Calculated properties

one HF molecule on free-standing monolayer h-BN with a ten-atom hole (two fused rings) whose 8 rim atoms each carry one H (the relaxed defect's two sides differ, and one is called the upper) was studied in HSE06-D3(BJ) on r²SCAN+rVV10 geometries (remark: r2SCAN+rVV10 missed its lab check on the few such cases measured; partly strain, at r2SCAN+rVV10's lattice constant), where its barrier to pass through the sheet from its physisorption well on the upper side equals 0.053 eV.